Simulation summary

RbK2TcO4 (space group I-42m)
functional: r2SCAN shifted to the HSE06 gap
n(E ⊥ c) at 589 nm: 1.97
refractive index along the c axis at 589 nm: 1.82

WMnRuAl (space group F-43m, No. 216)
functional: r2SCAN meta-GGA
remark: metallic, and in good metals electrons carry most of the heat
B/G: 1.86
longitudinal sound velocity: 6.40 km/s
shear sound velocity: 3.58 km/s
average speed of sound: 3.99 km/s
Debye temperature (ΘD): 500 K
minimum lattice thermal conductivity: 1.3 W m⁻¹ K⁻¹

SrIn6Sn4 (space group P-6m2)
functional: r2SCAN meta-GGA
spectral width of the hyperbolic regime: 0.00 eV
average interband dielectric loss factor ε″ over the 800–2500 nm band: 74

Ag6SeF5 (space group C2/m, No. 12)
functional: r2SCAN meta-GGA
reflectance at a wavelength of 450 nm: 15 %
reflectance at a wavelength of 550 nm: 16 %
reflectance at a wavelength of 633 nm: 16 %
reflectance at a wavelength of 650 nm: 16 %